Calculated properties

compound  space group  theory  remark  LaLuO3–YLuO3 mixing energy (Pnma endmembers as reference) [meV/atom]
La3YLu4O12  Pm  HSEsol  doubtful: it includes the strain energy of another functional's geometry  5.590